{"compound": "HfSiO4", "space_group": "Cmmm, No. 65", "system": "-2.4% biaxial strain in the (010) plane", "measured": "unstrained HfSiO4 (amorphous): band gap 6.0 eV", "method": "GGA-PBEsol", "computed energy gap [eV]": 1.9}
{"compound": "Ag3C", "space_group": "P6_322, No. 182", "system": "on the lattice of Pd3C", "method": "r²SCAN", "density of states within about 0.2 eV of the Fermi energy [states/eV per atom]": 0.601}
{"compound": "MgWCo4Ga2", "space_group": "P4/mmm, No. 123", "method": "r²SCAN", "magnetic moment per atom [μB per atom]": 0.3}
{"compound": "SrCaAu2Ga2", "space_group": "P-3m1, No. 164", "method": "r²SCAN", "formation enthalpy [eV atom⁻¹]": -0.7}
{"compound": "Ti2VMo2", "space_group": "R-3m", "system": "at 4 GPa", "method": "r²SCAN", "a-axis length [Å]": 4.391, "unit cell dimension c [Å]": 13.53, "D_calc [g cm⁻³]": 7.468, "mean nearest-neighbour distance [Å]": 2.635, "smallest first-neighbour distance of vanadium [Å]": 2.711, "maximum distance from V to its first-shell neighbors [Å]": 3.054}
{"compound": "Ga4Al3InAs6P2", "space_group": "Cm, No. 8", "method": "PET-OMAD-S (machine-learned potential)", "Debye temperature from elastic wave velocities [K]": 329.8}
{"compound": "K2MgCl2I2", "space_group": "I4/mmm, No. 139", "system": "at 1.5 GPa", "method": "HSE06", "elastic stiffness constant C33 [GPa]": 42.19, "elastic stiffness constant C44 [GPa]": 6.58, "polycrystalline Poisson's ratio ν (Hill average)": 0.305, "longitudinal acoustic velocity (polycrystalline average) [km/s]": 3.522, "aggregate shear-wave velocity V_S [km/s]": 1.866, "Debye temperature from elastic wave velocities [K]": 198.9}
{"compound": "Ti6PdPt", "space_group": "Pm-3, No. 200", "method": "GGA-PBEsol", "V/N [A^3/atom]": 15}
{"compound": "U2PdC2", "space_group": "I4/mmm, No. 139", "method": "HISS", "magnetic moment per atom [μB per atom]": 0.8}
{"compound": "AgInTeS", "space_group": "I2_12_12_1, No. 24", "system": "-2% uniaxial strain along [100]", "method": "PET-MAD-S 1.6+D3(BJ) (machine-learned potential)", "strain energy [meV atom⁻¹]": 0.550, "uniaxial stress σ (positive in tension) [GPa]": -0.303}
{"compound": "FeZn2Al6", "space_group": "P-62m, No. 189", "system": "+1% biaxial strain in the (0001) plane", "method": "r²SCAN", "density of states within about 0.2 eV of the Fermi energy [states/eV per atom]": 0.379, "strain energy [meV atom⁻¹]": 2.096, "average of the two in-plane principal stresses (tension taken as positive) [GPa]": 2.328}
{"compound": "Hf3NbN", "space_group": "Pm-3m, No. 221", "method": "MS0", "density of states within about 0.2 eV of the Fermi energy [states/eV per atom]": 0.531}
{"compound": "WTi2S6", "space_group": "P-31m, No. 162", "method": "LDA", "magnetic moment per atom [μB per atom]": 0.0}
{"compound": "rutile SnO2", "space_group": "P42/mnm", "system": "+2.25% shear strain between [110] and [001]", "measured": "SnO2 (P42/mnm): band gap 3.7 eV (n-type)", "method": "GW (G0W0@PBEsol)", "computed direct band gap [eV]": 2.676}
{"compound": "Xe", "space_group": "Fm-3m, No. 225", "system": "at 8 GPa", "measured": "Xe (solid, Fm-3m) at ambient pressure: refractive index 1.485 (at 589 nm, 80 K)", "method": "HSE06+BSE", "589 nm refractive index with excitonic contributions included": 2.012}
{"compound": "Sc5PdAl4", "space_group": "P4/mmm, No. 123", "method": "PET-OMat-S (machine-learned potential)", "formation enthalpy [eV atom⁻¹]": -0.5}
{"compound": "Fe5Pt4Ni", "space_group": "P4/mmm, No. 123", "system": "+1.5% uniaxial strain along [001]", "method": "r²SCAN", "density of states within about 0.2 eV of the Fermi energy [states/eV per atom]": 0.643, "spin polarization near E_F [%]": -56.58, "highest spin magnetic moment among all atomic sites [μ_B]": 3.264, "uniaxial stress σ (positive in tension) [GPa]": 3.172}
{"compound": "Cd2Zn2SeTe3", "space_group": "Pmm2", "method": "HSE06", "D_calc [g cm⁻³]": 5.575, "mean nearest-neighbour distance [Å]": 2.635, "a-axis length [Å]": 4.389, "b [Å]": 8.835, "unit cell dimension c [Å]": 6.278}
{"compound": "NbPt2Ni", "space_group": "I4/mmm, No. 139", "system": "on the lattice of HfPt2Ni", "method": "LDA", "magnetic moment per atom [μB per atom]": 0.0}
{"compound": "Sc2C", "space_group": "P-3m1, No. 164", "system": "at 16 GPa", "method": "MN15-L", "density of states within about 0.2 eV of the Fermi energy [states/eV per atom]": 0.610, "average band velocity magnitude at E_F [10⁵ m/s]": 2.330}
{"compound": "CaZrPb2O6", "space_group": "F-43m, No. 216", "system": "on the lattice of CaTiPb2O6", "method": "HSE06+BSE", "median optical transition energy E_med [eV]": 6.759}
{"compound": "D023 MnPd3", "space_group": "I4/mmm", "method": "GGA-PBEsol", "magnetic moment per atom [μB per atom]": 1.1}
{"compound": "AgCuZnGeTe4", "space_group": "I-4, No. 82", "method": "r²SCAN", "formation enthalpy [eV atom⁻¹]": -0.2}
{"compound": "Cu7Ag2", "space_group": "P-31m, No. 162", "system": "+4.5% shear strain between [0001] and [1-100]", "method": "r²SCAN", "density of states within about 0.2 eV of the Fermi energy [states/eV per atom]": 0.257, "strain energy [meV atom⁻¹]": 3.829, "shear stress τ [GPa]": 2.017}